| crystal | symmetry | functional | remark | d14 coefficient [pC/N] | d25 coefficient [pC/N] | d36 coefficient [pC/N] |
|---|---|---|---|---|---|---|
| Ag2 Se4 Sn1 Sr1 | I222 | r2SCAN+rVV10 and r2SCAN | signs depend on the cell's orientation | 2.6 | -0.7 | -9.8 |